Calculations on the barium platinum antimonide BaPt2Sb2 (P21/m) with r2SCAN meta-GGA yield a ΔHf of -0.90 eV atom⁻¹.
With r2SCAN meta-GGA, we obtain for Ba3Pt3Zn8 intermetallic (Immm) a ΔHf of -0.47 eV atom⁻¹.
With r2SCAN meta-GGA, we obtain for HfPdIn5 intermetallic (P4/mmm) a ΔHf of -0.26 eV atom⁻¹.
Calculations on Ta3Mn8Si (P3m1) with r2SCAN meta-GGA yield a ΔHf of -0.05 eV atom⁻¹.
Calculations on the thallium gallium zirconium chloride TlGaZrCl6 (P-31c) with r2SCAN+rVV10 yield a ΔHf of -1.65 eV atom⁻¹.
With r2SCAN meta-GGA, we obtain for Er3Cu4Sn4 (Immm) a ΔHf of -0.54 eV atom⁻¹.
With r2SCAN+rVV10, we obtain for the cesium thallium indium bromide CsTl2In3Br6 (C2/m) a ΔHf of -1.00 eV atom⁻¹.
With r2SCAN meta-GGA, we obtain for the uranium technetium germanide U4Tc7Ge6 (Im-3m) a ΔHf of -0.48 eV atom⁻¹.
With r2SCAN+rVV10, we obtain for C11H8FeN4O7 (P-1) a ΔHf of -0.40 eV atom⁻¹.
With r2SCAN meta-GGA, we obtain for AcMg2Au intermetallic (Cmcm) a ΔHf of -0.53 eV atom⁻¹.
Calculations on the barium strontium germanide Ba3Sr3Ge4 (Amm2) with r2SCAN meta-GGA yield a ΔHf of -0.60 eV atom⁻¹.
With r2SCAN meta-GGA, we obtain for La3NiPd2 intermetallic (P21/m) a ΔHf of -0.63 eV atom⁻¹.
With r2SCAN meta-GGA, we obtain for 1212-type TlSr2CaCu2O7 a ΔHf of -1.88 eV atom⁻¹.
With r2SCAN+rVV10, we obtain for the potassium sodium selenide K3NaSe2 (Ibam) a ΔHf of -1.26 eV atom⁻¹.
With r2SCAN meta-GGA, we obtain for BaPtAl2 intermetallic (R-3m) a ΔHf of -0.81 eV atom⁻¹.
Calculations on CsHgIn2Br8 (R-3) with r2SCAN+rVV10 yield a ΔHf of -1.02 eV atom⁻¹.